DFT (r2SCAN) predicts that F₅Tl₂ (C2/c) has a permittivity at 633 nm (ε1) of 0.21 and a permittivity at 633 nm (ε2) of 0.21.
DFT (r2SCAN) predicts that AlHfMoTi (F4̄3m) has a permittivity at 633 nm (ε1) of 3.7 and a permittivity at 633 nm (ε2) of 20.
DFT (r2SCAN) gives CrMnPtZn (F4̄3m) a permittivity at 633 nm (ε1) of 3.9 and a permittivity at 633 nm (ε2) of 16.
DFT (r2SCAN) gives AsPt₅ (C2/m) a permittivity at 633 nm (ε1) of -7.0 and a permittivity at 633 nm (ε2) of 25.
DFT (r2SCAN) predicts that GaMn₃Ti₂ (P6₃/mmc) has a permittivity at 633 nm (ε1) of -0.03 and a permittivity at 633 nm (ε2) of 26.
DFT (r2SCAN) predicts that Ti2P (Pnma) has a permittivity at 633 nm (ε1) of 1.5 and a permittivity at 633 nm (ε2) of 20.
DFT (r2SCAN) predicts that Pt2MnGa (I4/mmm) has a permittivity at 633 nm (ε1) of 0.50 and a permittivity at 633 nm (ε2) of 17.
DFT (r2SCAN) predicts that Ni₂ScY (Fm3̄m) has a permittivity at 633 nm (ε1) of -0.61 and a permittivity at 633 nm (ε2) of 9.0.